Computed values

CuAlW$_{2}$O$_{8}$ (#15); B3LYP; computed smallest direct gap 2.323 eV
Pt$_{3}$Fe (#221), on the lattice of Ni3Fe; SCAN; magnetic moment 0.99 μB per atom; vs measured: unstrained Pt3Fe (disordered, Fm-3m): saturation moment per atom 1 μB (disordered by plastic deformation, 24.9 at.% Fe)
Cd$_{3}$S$_{2}$Se (#44); PET-OMat-S (machine-learned potential); shear modulus (Hill average) 16.63 GPa; Young's modulus (Hill average) 44.91 GPa; Poisson's ratio (Hill average) 0.350; longitudinal speed of sound in a polycrystal 3.852 km/s; transverse speed of sound in a polycrystal 1.849 km/s; elastic Debye temperature 205.5 K
WMoO$_{6}$ (#4); DFT-PBE (remark: doubtful: it includes the strain energy of another functional's geometry); formation energy -2.04 eV per atom
Hf$_{3}$Zr$_{2}$N$_{5}$ (#166), +3% uniaxial strain along [010]; DFT (LDA); volume 11.5 Å³ per atom
GeSb$_{2}$Se$_{2}$Te$_{2}$, sheet, +3.6% biaxial strain in its plane; DFT-PBE; energy relative to the unstrained cell 18.11 meV/atom; mean in-plane stress, positive in tension 3.397 N/m
Ti$_{4}$CN$_{3}$ (#47), at 9 GPa; DFT-PBEsol; lattice constant a 2.958 Å; lattice constant b 4.183 Å; lattice constant c 11.84 Å; density 5.563 g/cm³; mean distance to the nearest neighbour 2.085 Å; shortest distance from C to its first shell of neighbours 2.079 Å
InB$_{5}$N$_{5}$P (#156); PET-MAD-S 1.6 (machine-learned potential) (remark: doubtful: it includes the strain energy of another functional's geometry); formation energy -0.20 eV per atom
GaAlBSb$_{3}$ (#156); PET-MAD-S 1.6 (machine-learned potential); formation energy 0.10 eV per atom
Sc$_{7}$GaN$_{8}$ (#166); DFT-PBE; computed band gap 0.18 eV
WAlN2 (P3m1), -1.2% biaxial strain in the (0001) plane; AM05; volume 10.8 Å³ per atom
CoPt$_{3}$Ni$_{4}$Si$_{8}$ (#8); DFT-PBEsol; volume 12.9 Å³ per atom
Zn$_{2}$InAl$_{3}$O$_{8}$ (#8); PBE0@PBE (remark: doubtful: the step to a band edge, which was taken from another method's bands, may not hold here); computed band gap 4.67 eV
LiYAgP2 (Pmmm), +2% uniaxial strain along [010]; vdW-DF-cx; density of states within about 0.2 eV of the Fermi level 0.414 states/eV per atom; energy relative to the unstrained cell 1.802 meV/atom; uniaxial stress, positive in tension 2.140 GPa
Ti$_{2}$SiGe (#47), -2% uniaxial strain along [001]; DFT (LDA); computed band gap 0.00 eV
CoAl$_{3}$ (#123), +1.2% uniaxial strain along [100]; PET-OMat-S (machine-learned potential); energy relative to the unstrained cell 1.140 meV/atom; uniaxial stress, positive in tension 2.088 GPa